Computed values

## In5P4As(100) slab (Imm2, No. 44), 6.4 Å thick layer
DFT-PBE results
surface formation energy: 0.60 J/m²

## YLa(10-10) slab (P6_3/mmc, No. 194), 6.4 Å thick layer
DFT-PBEsol results
E_vac − E_F: 3.18 eV

## In3PSb2 (P3m1), (11-20) surface, 6.8 Å film
DFT-PBE results
E_vac − E_VBM: 4.82 eV

## zinc germanium dinitride (R-3m, No. 166), neutral vacant Ge site (VGe), calculated in a cell of 28 atoms
DFT (r2SCAN) results
total spin moment m_s of the cell: 4.001 μB
largest single-site spin moment (m_max): 0.295 μB

## PdSr2O3(001) slab (Immm, No. 71), 19.1 Å thick layer
DFT (r2SCAN) results
surface formation energy: 0.73 J/m²

## 3C-SiC (F-43m), In substituting for Si, 1 in 27
DFT-PBE results
remark: doubtful: it includes the strain energy of another functional's geometry
substitutional energy: 4.37 eV

## calcium hydride bromide (P4/nmm, No. 129), 2D sheet, 3L
HSE06@PBE results
computed E_gap: 5.48 eV

## BaSrTi2O6 (R3m)
DFT-PBEsol results
unit cell dimension a: 5.577 Å
lattice parameter c: 13.70 Å

## In2TeS(100) slab (Pmn2_1, No. 31), 8.4 Å thick layer
DFT-PBEsol results
CBM depth below vacuum: 4.45 eV

## Zn4S3Se (Amm2, No. 38), substitutional P on the Se site (PSe), 1/4 substitution
DFT-PBE results
remark: doubtful
total spin moment m_s of the cell: 0.067 μB
largest single-site spin moment (m_max): 0.009 μB

## NaAuF4 (I4/mcm), neutral Au vacancy, 24-atom cell, from the pure elements
DFT-PBE results
energy of formation: 4.99 eV

## Mo2WS3Se3 (Cm, No. 8), 2D sheet, 1L
rev-vdW-DF2 results
computed minimum direct band gap: 1.673 eV

## TiTa2NbCo8 (P3m1), neutral Ta vacancy (next to 12 Co, 3 Nb and 1 Ti), 36-atom cell, from the pure elements
DFT (r2SCAN) results
remark: doubtful: it includes the strain energy of another functional's geometry
energy of formation: 1.69 eV

## Bi4I3Br (Cm, No. 8), substitutional Si on the Bi site (SiBi) (site 3 of 4), 1/12 substitution
PBE+D3(BJ) results
remark: doubtful
substitutional energy: 1.40 eV

## Al4GaSb5 (R3m, No. 160)
MACE-MPA-0 (machine-learned potential) results
bulk modulus K: 53 GPa

## Mn3MgLi2O8 (R-3m, No. 166)
DFT-PBE results
unit cell dimension a: 5.769 Å
lattice parameter c: 14.68 Å
mass density: 3.897 g/cm^3
average nearest-neighbor distance: 1.928 Å
mean nearest-neighbour (NN) distance of lithium for a coordination number of 3: 1.920 Å